Calculated properties

* PtPdTe2S2 [Pm], neutral S-on-Te antisite (9-fold site), 24-atom cell: LDA N(E) within ~0.4 eV of E_F 0.346 states/eV per atom
* tetragonal LaAgPb5 [P4/mmm, No. 123], Ca on the La site, 1 out of 4: PBEsol lattice parameter a 5.000 Å, cell parameter along the c axis 8.011 Å, average distance from the dopant site to its 12 nearest neighbors 3.440 Å, ΔV/V (per-atom volumes) -0.217 %
* hexagonal BaAg5 [P6/mmm, No. 191], neutral Ag vacancy (8-fold site), 36-atom simulation cell, Ag-rich chemical potentials: SevenNet-l3i5 (machine-learned potential) defect formation enthalpy ΔH_f 0.5 eV
* tetragonal ThOS [P4/nmm, No. 129], (100) surface plane, 7.9 Å thick: PBEsol E_vac − E_VBM 5.0 eV
* monoclinic SiO2 [Cc, No. 9], (010) surface plane, 13.2 Å thick: BLYP+D3(BJ) electron affinity 4.7 eV [lab value: SiO2 (phase not stated): electron affinity = 0.9 eV]
* monoclinic TaSi4C5 [Cm, No. 8]: PBE cell volume per atom 11 A^3/atom
* rhombohedral AgAuCd2Sb2 [R3m, No. 160]: PBE N(E) within ~0.2 eV of E_F 0.301 states/eV per atom
* orthorhombic InVSe4 [Pmn21, No. 31], atomically thin sheet, 2L: vdW-DF-C09 (remark: doubtful) work function Φ 5.5 eV
* orthorhombic WMo [Cmme, No. 67], (110) surface plane, 6.4 Å thick: LDA theoretical E_gap 0.0 eV
* monoclinic TaVF [Cm, No. 8]: PET-MAD-S 1.6 (machine-learned potential) (remark: doubtful: it relaxed to a cell whose proportions differ from the given one's by over 8%; without LO-TO splitting) highest Γ-point phonon frequency 366 cm-1
* tetragonal TaRu2Al [P4/mmm, No. 123], Ir on the Ru site, 1 out of 16: LDA N(E) within ~0.4 eV of E_F 0.320 states/eV per atom
* orthorhombic Mg2SnO4 [Pbam, No. 55], (100) surface plane, 7.8 Å thick: SevenNet-l3i5 (machine-learned potential) specific surface energy 1.4 J m⁻²
* VFeCo2N [Pmmm]: PBEsol magnetic moment per atom 0.6 μ_B/atom
* monoclinic HfTaTi2O8 [C2/m, No. 12]: r2SCAN formation energy per atom -3.4 eV atom⁻¹
* InGaN2 [Cm], (010) surface, 5.0 Å film: PBEsol mean distance to the closest neighbouring atom 1.935 Å, film thickness t from the outermost nuclear positions 3.627 Å, minimum distance between any two atoms 1.844 Å
* monoclinic Sr2ZrSnO6 [C2/m, No. 12]: optB86b-vdW CBM effective mass 0.51 m0
* tetragonal NaGaSe2 [I4/mcm, No. 140], neutral Ga vacancy, 32-site supercell, all Δμ = 0 relative to the elemental phases: PET-OMat-S (machine-learned potential) defect formation enthalpy ΔH_f 4.1 eV
* trigonal LiInTe2 [P3m1, No. 156]: PBE0 theoretical widest gap in the density of states around E_F 1.481 eV, theoretical highest occupied to lowest unoccupied eigenvalue gap 1.481 eV [lab value: LiInTe2 (chalcopyrite, I-42d): band gap = 1.46 eV]
* D022 VAl3 [I4/mmm], neutral Al vacancy (site 2 of 2), 36-atom cell: PBE mean radial displacement of the defect's first coordination shell (positive outward) -0.056 Å, largest atomic shift in the host crystal 0.196 Å
* tetragonal Zr4AuP [P4/mcc, No. 124]: PBE N(E) within ~0.4 eV of E_F 0.813 states/eV per atom
* monoclinic PdNiGeSi [Pm, No. 6], Pb on the Ge site (next to 2 Ge, 2 Ni and 4 Pd), 1 out of 8: PBEsol substitutional energy 1.3 eV
* hexagonal TaMoC2 [P-6m2, No. 187], (11-20) surface plane, 8.9 Å thick: PBEsol work function Φ 4.1 eV
* rhombohedral CoAg [R-3m, No. 166], (10-10) surface plane, 4.6 Å thick: PBEsol specific surface energy 1.4 J m⁻²
* Nb2CN [P-6m2], (11-20) surface, 6.0 Å film: optB88-vdW work function Φ 4.3 eV